Simulation summary

| Compound | Space group | Case | Method | Result |
|---|---|---|---|---|
| NaNi2AlO6 | P1, #1 | - | r²SCAN+U+rVV10 | shear modulus 45 GPa; Young's modulus 111 GPa |
| Mg10Zn5RuF32 | Pmmm, #47 | hydrogen interstitial | the study of a defect (r²SCAN, against HSE06's band edges) | defect's formation energy in mid-gap, under the growth that favours it 0.62 eV |